{"compound": "La₂PtAs₂", "space_group": "P6₃/mmc", "method": "DFT (r2SCAN)", "heat of formation [eV per atom]": -1.6}
{"compound": "CoNbF₆", "space_group": "Cmmm", "method": "r2SCAN+U", "remark": "the magnetic order is undecided", "magnetic moment [μB per atom]": 0.4}
{"compound": "Sn₂O", "space_group": "P1̄", "method": "r2SCAN+rVV10", "atomic volume [Å³ per atom]": 24}
{"compound": "Rh2IrSn", "space_group": "Pmmn", "method": "DFT (r2SCAN)", "atomic volume [Å³ per atom]": 15}